Calculations on Al₂Ga₂NAsP₂ (Cm) with PBE yield a cell volume per atom of 18.5 Å^3/atom. With r2SCAN, we obtain for the (11-20) surface of Si2CGe (P3m1) (5.1 Å film) (remark: doubtful: it includes the strain energy of another functional's geometry) a surface energy of 0.71 J m⁻². With PBEsol, we obtain for the Ni₃Cu(111) surface (Pm3̄m) (8.1 Å thick film) a mean distance to the closest neighbouring atom of 2.434 Å, a film thickness (nucleus to nucleus) of 6.129 Å and a shortest interatomic distance of 2.426 Å. Calculations on ordered GaAs₀.₂₅P₀.₇₅ (P4̄3m) with SevenNet-l3i5 (machine-learned potential) yield a formation energy from the elements of -0.40 eV/atom. Calculations on a neutral hafnium vacancy defect (VHf) (6-fold site) in Zr₂Hf₂CN₂ (R3m) (28-atom host supercell, chemical potentials taken from the elemental phases) with PBEsol yield an energy of formation of 5.77 eV. Calculations on the cotunnite-type ThS₂(001) surface (12.8 Å thick film) with PET-MAD-S 1.6+D3(BJ) (machine-learned potential) yield a surface energy of 1.08 J m⁻². Calculations on Cs₂SiCl₆ (Fm3̄m) with r2SCAN yield a calculated density of 3.109 g/cm³, a mean distance to the closest neighbouring atom of 2.545 Å, a unit cell dimension a of 10.27 Å and an avg. NN distance (Cl) of 2.231 Å. Calculations on the wurtzite HgS(112̄0) surface (10.4 Å thick film) with PBE (remark: doubtful: the cells may differ in a second way, such as a distortion that only some of them made, so their differences needn't come from the stated change) yield an E_vac − E_VBM of 5.37 eV. Measurements on HgS (phase not stated) find an ionisation energy of 5.9 eV (photoelectric threshold). Calculations on an isolated sheet of ordered Cd₀.₅Mg₀.₅Cl₂ (C2/m) (1 ML) with PBEsol+D3(BJ) (remark: doubtful) yield a hole effective mass (harmonic mean over directions) of 1.101 m₀. With LDA, we obtain for InTi₄C₂Sb (P6̄m2) a mean density of states in a window of roughly ±0.2 eV centred on E_F of 0.445 states/eV per atom. With LDA, we obtain for the β-Ge₃N₄(0001) surface (P6₃/m) (6.2 Å thick film) an E_vac − E_VBM of 6.33 eV. With HSE06@PBE, we obtain for an isolated sheet of MoSeTe (P3̄m1) (2-layer) an E_vac − E_VBM of 5.54 eV. Calculations on Zr₇HfC₂N₆ (Pm) with PET-OMAD-S (machine-learned potential) yield an incompressibility of 233 GPa. Calculations on the Mo₂Nb(010) surface (Fmmm) (4.5 Å thick film) with r2SCAN yield a mean density of states in a window of roughly ±0.2 eV centred on E_F of 0.992 states/eV per atom. Calculations on NaSbO₂ (C2/c) with MACE-MPA-0 (machine-learned potential) yield an incompressibility of 37 GPa. With HSE06@PBE, we obtain for the α-GeTe(112̄0) surface (R3m) (8.3 Å thick film) an E_vac − E_VBM of 4.75 eV. Calculations on substitutional lanthanum on the magnesium site (LaMg) (site 1 of 2) in ordered Mg₀.₅Zn₀.₅O (R3m) (1 of 8 replaced) with PET-OMAD-S+D3(BJ) (machine-learned potential) yield a substitution energy E_sub of 1.45 eV. Calculations on Co₃Ti₂HfGe₂Si (Pm) with PBE yield a mean density of states in a window of roughly ±0.4 eV centred on E_F of 0.724 states/eV per atom. Calculations on a neutral copper vacancy defect (VCu) in CuBa₂O₂Cl (R3̄m) (calculated in a cell of 24 atoms) with PBEsol yield a calculated widest band gap in the vicinity of the Fermi level of 2.546 eV and a calculated energy of the lowest unoccupied state relative to the highest occupied state of 0.000 eV. Calculations on a sheet of InS (C2/m) (1 layer) with PBE+D3(BJ) yield a mean distance to the closest neighbouring atom of 2.541 Å, a distance between the outermost atomic planes of 3.149 Å, a unit cell dimension a of 3.913 Å and a unit-cell edge length b of 11.01 Å. Calculations on WSeTe (R3m) with LDA yield a calculated band gap of 0.72 eV. Calculations on the SnNi₃(100) surface (Pmmn) (4.2 Å thick film) with PBEsol yield a mean density of states in a window of roughly ±0.2 eV centred on E_F of 1.463 states/eV per atom. With r2SCAN, we obtain for Hg substituting for Ga in Li2Ga (Cmcm) (1 in 12) a mean density of states in a window of roughly ±0.4 eV centred on E_F of 0.246 states/eV per atom. With PBEsol, we obtain for the NbTaTiC₃(110) surface (I4mm) (4.4 Å thick film) (remark: doubtful: it includes the strain energy of another functional's geometry) a surface energy of 2.02 J m⁻².